Crystal; System; Functional; Remark; Result
shorted metal-ferroelectric-metal structure of Pca2_1 Hf0.5Zr0.5O2(001) with Ti-terminated TiN(111) as top and bottom electrodes; 8 cation planes thick, ordered alloy, rock-salt TiN strained to fit the film, abrupt single-domain model, polarization counted from cubic fluorite, with 1/6 O added for each outermost cation at its top interface, at the top electrode; r2SCAN+rVV10; "this method missed its lab check; sensitive to spin; includes any change in the interface's bonding"; "electron barrier with polarization pointing away from the electrode minus that with it pointing toward the electrode 0.15 eV; effective screening length of the metal–ferroelectric interface 0.013 Å"
a shorted capacitor of polar (Pca21) Hf0.5Zr0.5O2 (111) between Rh(111) electrodes; 6 cation planes thick, ordered alloy, fcc Rh strained to fit the film, abrupt single-domain model, polarization counted from cubic fluorite, with 1/2 N added for each outermost cation at its top interface, at the top electrode; r2SCAN+rVV10; "this method missed its lab check; includes any change in the interface's bonding"; "electron barrier with polarization pointing away from the electrode minus that with it pointing toward the electrode 0.31 eV; effective screening length of the metal–ferroelectric interface 0.045 Å"
ferroelectric Pca2_1 Hf0.5Zr0.5O2(001) film sandwiched between W(110) electrodes under short-circuit conditions; 8 cation planes thick, ordered alloy, bcc W strained to fit the film, abrupt single-domain model, polarization counted from cubic fluorite, with 1/6 O added for each outermost cation at its top interface, at the bottom electrode; r2SCAN+rVV10; "this method missed its lab check; includes any change in the interface's bonding"; "electron barrier with polarization pointing away from the electrode minus that with it pointing toward the electrode -0.44 eV; effective screening length of the metal–ferroelectric interface -0.033 Å"
short-circuited capacitor of tetragonal P4mm PbZr0.5Ti0.5O3(001) with Co-terminated CoAl(001) electrodes; 16 cation planes thick, ending in (Zr,Ti)O2 below and PbO above, ordered alloy, CsCl-type CoAl strained to fit the film, abrupt single-domain model, at the top electrode; PBEsol on r2SCAN+rVV10 geometries; "the same calculation in r2SCAN+rVV10 missed its lab check; sensitive to spin; a band edge is near the Fermi level in r2SCAN+rVV10, so carriers may spill into the film; includes any change in the interface's bonding"; electron barrier with polarization pointing away from the electrode minus that with it pointing toward the electrode 0.98 eV
wurtzite Al0.67Sc0.33N(0001) film sandwiched between two Pt(111) electrodes under short-circuit boundary conditions; 8 cation planes thick, ordered alloy with zigzag chains of the rarer cation, fcc Pt strained to fit the film, abrupt single-domain model, with Ta in place of the metal of the electrode's first plane at its top interface, at the top electrode; r2SCAN+rVV10; "this method missed its lab check; an electrode reconstructed; includes any change in the interface's bonding"; "electron barrier with polarization pointing away from the electrode minus that with it pointing toward the electrode -1.02 eV; effective screening length of the metal–ferroelectric interface -0.040 Å"
ferroelectric Pca2_1 Hf0.5Zr0.5O2(001) film sandwiched between Mo(110) electrodes under short-circuit conditions; 8 cation planes thick, ordered alloy, bcc Mo strained to fit the film, abrupt single-domain model, polarization counted from cubic fluorite, with 1 O added for each outermost cation at its top interface, at the top electrode; r2SCAN+rVV10; "this method missed its lab check; includes any change in the interface's bonding"; "electron barrier with polarization pointing away from the electrode minus that with it pointing toward the electrode 0.34 eV; effective screening length of the metal–ferroelectric interface 0.029 Å"
metal-ferroelectric-metal stack of (001)-oriented P4mm BaTiO3 and Pt(001) electrodes at zero bias; 25 cation planes thick, ending in BaO, fcc Pt strained to fit the film, abrupt single-domain model; TASK on r2SCAN+rVV10 geometries; "the same calculation in r2SCAN+rVV10 missed its lab check; includes any change in the interface's bonding"; electron barrier with polarization pointing away from the electrode minus that with it pointing toward the electrode -0.55 eV